Calculated properties

harmonic transition-state theory on RPBE//rev-vdW-DF2 run on N2O(ad) → N2(ad) + O(ad) on Cp/Rh(111) (Cp precoverage 1.9 × 10¹⁴ cm⁻²), lateral cell area: 1.57 nm² finished: log10 of the backward rate constant in s⁻¹ (300 °C, per site at unit coverages) = -8.5, log10 of the reaction probability per collision from the gas (300 °C, if the layer doesn't block it) = -4.8
harmonic transition-state theory on optB88-vdW//rev-vdW-DF2 run on bond cleavage in CH3CH2I* to yield CH2CH2I* and H* on Ir(111) with an acetylacetonate adlayer of 3.1 ligands nm⁻², 1.61 nm² cell, acac: acetylacetonate (remark: the same calculation in rev-vdW-DF2 missed its lab check on clean surfaces' barriers; the layer rearranges into a higher form than its reference, and a lower one may exist; an adsorbed state may be short-lived; the layer rearranges into a lower form than its reference; the layer has a lower arrangement that the search missed; the barrier may be too high, as the path starts above the reactants' lowest state; the search may have missed a lower arrangement of the layer) finished: log10 of the backward rate constant in s⁻¹ (300 °C, per site at unit coverages) = 1.6
harmonic transition-state theory on RPBE//rev-vdW-DF2 run on CH3CH2CH2CH3* → CH3CH2CH2CH2* + H* on the Si/Ti-terminated C54-TiSi2(131) surface (lattice parameters a < b < c) (remark: the barrier may be too low, as DFT didn't follow the whole path) finished: log10 of the backward rate constant in s⁻¹ (300 °C, per site at unit coverages) = 8.1, log10 of the reaction probability per collision from the gas (300 °C) = -13.3
harmonic transition-state theory on rev-vdW-DF2 run on conversion of adsorbed HfF and H into adsorbed Hf and HF on Si-terminated HfSi(210) (axes b < c < a) (remark: this method missed its lab check on barriers) finished: log10 of the backward rate constant in s⁻¹ (300 °C, per site at unit coverages) = 10.5
harmonic transition-state theory on rev-vdW-DF2 run on reaction O2* → 2 O* on Ru(10-15) precovered with 0.6 cymene per nm², 1.69 nm² cell, cymene: p-cymene (remark: this method missed its lab check on clean surfaces' barriers; the search may have missed a lower arrangement of the layer) finished: log10 of the backward rate constant in s⁻¹ (300 °C, per site at unit coverages) = -18.6
harmonic transition-state theory on r²SCAN+rVV10//rev-vdW-DF2 run on Si3H8* dissociation into SiH3SiH2SiH2* and H* on the Si-terminated (112) surface of tetragonal WSi2 with 12.9 preadsorbed O atoms per nm², lateral cell area: 1.24 nm² (remark: the same calculation in rev-vdW-DF2 missed its lab check on clean surfaces' barriers; the surface itself rearranges; may include a further rebuilding of the surface) finished: log10 of the backward rate constant in s⁻¹ (300 °C, per site at unit coverages) = -0.4, log10 of the reaction probability per collision from the gas (300 °C, if the layer doesn't block it) = -8.7
harmonic transition-state theory on RPBE//rev-vdW-DF2 run on bond scission in Si3H8* yielding SiH3SiHSiH3* + H* on Si-terminated NbSi2(10-12) after adsorption of an additional 13.7 Si atoms nm⁻², lateral cell area: 1.53 nm² (remark: the layer has a lower arrangement that the search missed) finished: log10 of the backward rate constant in s⁻¹ (300 °C, per site at unit coverages) = -1.7, log10 of the reaction probability per collision from the gas (300 °C) = -13.8
harmonic transition-state theory on r²SCAN+rVV10//rev-vdW-DF2 run on reaction Si3H8* → SiH3SiH2SiH2* + H* on Si-terminated CoSi2(111) precovered with 2.7 Me-amd per nm², 1.49 nm² cell, Me-amd: N,N'-dimethylacetamidinate (remark: the same calculation in rev-vdW-DF2 missed its lab check on clean surfaces' barriers; the layer rearranges into a lower form than its reference; the layer has a lower arrangement that the search missed) finished: log10 of the backward rate constant in s⁻¹ (300 °C, per site at unit coverages) = -0.8
harmonic transition-state theory on optB88-vdW//rev-vdW-DF2 run on the reaction SiH3CH3* → SiH2CH3* + H* on Si-terminated TaSi2(10-12) precovered with 6.5 I per nm², 1.53 nm² cell (remark: the same calculation in rev-vdW-DF2 missed its lab check on clean surfaces' barriers; an adsorbed state may be short-lived; the surface itself rearranges; the barrier may be far too high, as the path may not begin at the reactant's lowest pose; the layer rearranges into a higher form than its reference, and a lower one may exist; the search may have missed a lower arrangement of the layer; the barrier may be far too high, as the top wasn't joined to the reactant; getting through the layer probably has a higher barrier; no saddle, as the path falls straight to the products) finished: log10 of the backward rate constant in s⁻¹ (300 °C, per site at unit coverages) = 6.9
harmonic transition-state theory on optB88-vdW//rev-vdW-DF2 run on bond scission of adsorbed Al(C2H5)3 that gives Al(C2H5)2* and C2H5* on the Al-terminated (10-11) surface of Ni2Al3 (remark: the same calculation in rev-vdW-DF2 missed its lab check on barriers; no saddle, as the path falls straight to the products; a reactant or product has no intact minimum) finished: log10 of the backward rate constant in s⁻¹ (300 °C, per site at unit coverages) = 7.0
harmonic transition-state theory on rev-vdW-DF2 run on reaction ScCp2Cl* + Si* → ScCp2* + SiCl* on Sc/Si-terminated ScSi(010) (axes c < a < b) (remark: this method missed its lab check on barriers; a bond is so stretched that an adsorbate may be little more than its pieces; no saddle, and the path may rise further) finished: log10 of the backward rate constant in s⁻¹ (300 °C, per site at unit coverages) = -0.2
harmonic transition-state theory on RPBE//rev-vdW-DF2 run on reaction Co(CH3CH(CH3)NCHCHNC(CH3)CH3)(iPr-dad)* → Co(iPr-dad)* + CH3CH(CH3)NCHCHNC(CH3)CH3* on Al/Co-terminated CoAl(110), iPr-dad: 1,4-diisopropyl-1,4-diazabutadiene (remark: the barrier may be far too high, as the path may not begin at the reactant's lowest pose) finished: log10 of the backward rate constant in s⁻¹ (300 °C, per site at unit coverages) = 2.8
harmonic transition-state theory on rev-vdW-DF2 run on Si2H6(ads) → SiH3SiH2(ads) + H(ads) over Cl-precovered (7.2 per nm²) Ru/Si-terminated RuSi(110) of the CsCl type, lateral cell area: 0.97 nm² (remark: this method missed its lab check on clean surfaces' barriers; the surface itself rearranges; an adsorbate has partly split; the layer rearranges into a higher form than its reference, and a lower one may exist) finished: log10 of the backward rate constant in s⁻¹ (300 °C, per site at unit coverages) = 9.3
harmonic transition-state theory on RPBE//rev-vdW-DF2 run on dissociation of adsorbed TaCl5 into adsorbed TaCl4 and Cl on the I-covered, Al-terminated Al3Ta(110) surface (4.3 I nm⁻²), lateral cell area: 1.4 nm² (remark: the layer rearranges into a higher form than its reference, and a lower one may exist; an adsorbed state may be short-lived) finished: log10 of the backward rate constant in s⁻¹ (300 °C, per site at unit coverages) = 13.1
harmonic transition-state theory on rev-vdW-DF2 run on the reaction SiH3Cl* → SiH3* + Cl* on Co/Si-terminated CoSi(100) precovered with 3.4 CH2CHCH2 per nm², 1.17 nm² cell (remark: this method missed its lab check on clean surfaces' barriers; the layer rearranges into a higher form than its reference, and a lower one may exist) finished: log10 of the backward rate constant in s⁻¹ (300 °C, per site at unit coverages) = 3.9, log10 of the reaction probability per collision from the gas (300 °C, if the layer doesn't block it) = -2.6
harmonic transition-state theory on rev-vdW-DF2 run on reaction Ni(tmeda)Cl2* → Ni(CH3N(CH2)CH2CH2N(CH3)CH3)Cl2* + H* on Al/Ni-terminated NiAl(110), tmeda: tetramethylethylenediamine (remark: this method missed its lab check on barriers; the barrier may be too low, as DFT didn't follow the whole path) finished: log10 of the backward rate constant in s⁻¹ (300 °C, per site at unit coverages) = -2.1
harmonic transition-state theory on optB88-vdW//rev-vdW-DF2 run on dissociation of adsorbed SiH3Cl into adsorbed SiH3 and Cl on the Br-covered, Si-terminated Mo3Si(110) surface (7.4 Br nm⁻²), lateral cell area: 1.35 nm² (remark: the same calculation in rev-vdW-DF2 missed its lab check on clean surfaces' barriers; the layer rearranges into a higher form than its reference, and a lower one may exist; an adsorbed state may be short-lived) finished: log10 of the backward rate constant in s⁻¹ (300 °C, per site at unit coverages) = 12.0
harmonic transition-state theory on optB88-vdW//rev-vdW-DF2 run on decomposition of chemisorbed or physisorbed Hf(NH3)I2 to surface-bound Hf(NH3)I and I on Hf/N-terminated HfN(100) (remark: the same calculation in rev-vdW-DF2 missed its lab check on barriers; a lower minimum than the products' lies just after the saddle) finished: log10 of the backward rate constant in s⁻¹ (300 °C, per site at unit coverages) = 12.3
harmonic transition-state theory on rev-vdW-DF2 run on the reaction CuCl* → Cu* + Cl* on Al-terminated θ-CuAl2(001) precovered with 19.2 H per nm², 1.46 nm² cell (remark: this method missed its lab check on clean surfaces' barriers; the surface itself rearranges; the barrier may be too high, as the path starts above the reactants' lowest state; the saddle has no imaginary mode on a rigid slab; the layer rearranges into a higher form than its reference, and a lower one may exist; the saddle is mainly another motion than the bond's breaking) finished: log10 of the backward rate constant in s⁻¹ (300 °C, per site at unit coverages) = 6.2
harmonic transition-state theory on RPBE//rev-vdW-DF2 run on reaction MoCp2Cl2* + Zn* → MoCp2Cl* + ZnCl* on Mo(110) (remark: an adsorbate's ring lies on the surface, and has nearly left its metal; the barrier may be far too high, as the path may not begin at the reactant's lowest pose; DFT didn't follow the whole path) finished: log10 of the backward rate constant in s⁻¹ (300 °C, per site at unit coverages) = -16.2
harmonic transition-state theory on rev-vdW-DF2 run on reaction Al(CH3CH(CH2)CH3)2(Cp)* → Al(CH3CH(CH2)CH3)(Cp)* + CH3CH(CH2)CH3* on Al/Cu-terminated η2-CuAl(001) (axes b < c < a) (remark: this method missed its lab check on barriers) finished: log10 of the backward rate constant in s⁻¹ (300 °C, per site at unit coverages) = 8.6, log10 of the reaction probability per collision from the gas (300 °C) = 0.0
harmonic transition-state theory on optB88-vdW//rev-vdW-DF2 run on elementary step Ru(CH3CH(CH2)CH3)Cl(CO)3* + H* → RuCl(CO)3* + CH3CH(CH3)CH3* over RuAl(110) with mixed Al/Ru termination (remark: the same calculation in rev-vdW-DF2 missed its lab check on barriers; a much lower path may exist) finished: log10 of the backward rate constant in s⁻¹ (300 °C, per site at unit coverages) = -2.2
harmonic transition-state theory on RPBE//rev-vdW-DF2 run on Langmuir–Hinshelwood step Al(CH3)3* + NiCl2* → Al(CH3)3Cl* + NiCl* on Ni(111) (remark: a bond is so stretched that an adsorbate may be little more than its pieces; only an estimate, as no saddle converged) finished: log10 of the backward rate constant in s⁻¹ (300 °C, per site at unit coverages) = 9.5
harmonic transition-state theory on optB88-vdW//rev-vdW-DF2 run on surface reaction NiCl2* → NiCl* + Cl* on nickel-terminated δ-Ni2Si(100) (axes b < a < c) precovered with 5.7 iodine atoms/nm², lateral cell area: 1.05 nm² (remark: the same calculation in rev-vdW-DF2 missed its lab check on clean surfaces' barriers; the barrier may be too low, as DFT didn't follow the whole path) finished: log10 of the backward rate constant in s⁻¹ (300 °C, per site at unit coverages) = 4.2, log10 of the reaction probability per collision from the gas (300 °C, if the layer doesn't block it) = 0.0
harmonic transition-state theory on r²SCAN+rVV10//rev-vdW-DF2 run on cleavage of SiH3CH3* into SiH2CH3* + H* on a tetragonal MoSi2(112) slab terminated by Si and pre-covered by 1.8 C6H6 per nm², lateral cell area: 1.65 nm² (remark: the same calculation in rev-vdW-DF2 missed its lab check on clean surfaces' barriers; an adsorbed state may be short-lived) finished: log10 of the backward rate constant in s⁻¹ (300 °C, per site at unit coverages) = 2.2
harmonic transition-state theory on RPBE//rev-vdW-DF2 run on surface reaction SiH3Cl* → SiH2Cl* + H* over NiSi(111) (Ni/Si termination) at an iPr-amd coverage of 1.3 per nm², 1.54 nm² cell, iPr-amd: N,N'-diisopropylacetamidinate (remark: getting through the layer probably has a higher barrier; no saddle, as the path falls straight to the products) finished: log10 of the backward rate constant in s⁻¹ (300 °C, per site at unit coverages) = -2.3, log10 of the reaction probability per collision from the gas (300 °C, if the layer doesn't block it) = -14.3
harmonic transition-state theory on rev-vdW-DF2 run on surface reaction NH2(ads) + O(ads) → NH(ads) + OH(ads) on Si/Ti-terminated Ti5Si3(0001) (remark: this method missed its lab check on barriers; the program warned about an electronic state; a much lower path may exist) finished: log10 of the backward rate constant in s⁻¹ (300 °C, per site at unit coverages) = -4.4
harmonic transition-state theory on rev-vdW-DF2 run on the reaction hfac* + H2O2* → Hhfac* + OOH* on Cu(111), Hhfac: hexafluoroacetylacetone (enol), hfac: hexafluoroacetylacetonate (remark: this method missed its lab check on barriers) finished: log10 of the backward rate constant in s⁻¹ (300 °C, per site at unit coverages) = 12.7